With PBEsol+DMFT, we obtain for neutral Zn on the Al site in Fe$_{2}$ZnAl (P4/mmm) (simulation box of 32 atoms) a largest screened d-shell local moment in the paramagnetic phase of 1.849 μB and a largest unscreened (instantaneous) d-shell local moment of 2.304 μB. With PBEsol+DMFT, we obtain for the (010) surface of dinickel silicide (Pmmn) (t$_{film}$ = 7.5 Å) a largest screened d-shell local moment in the paramagnetic phase of 0.176 μB, a largest unscreened (instantaneous) d-shell local moment of 0.989 μB and a mass enhancement factor of 1.411.